Calculated properties

Mo(CO)⁻ + PF3 channel of dissociative attachment to Mo(CO)(PF3) in the gas phase
functional: PBE0-D3(BJ)//ωB97X-D3(BJ)
remark: not checked against measurements; a ground state's spin is unsure
thermochemical threshold energy at 0 K: 0.82 eV

the gas-phase dissociative electron attachment e⁻ + ZrCl2(NH2)2 → ZrCl(NH2)2⁻ + Cl
functional: PBE0-D3(BJ)//ωB97X-D3(BJ)
remark: not checked against measurements
thermochemical threshold energy at 0 K: 4.69 eV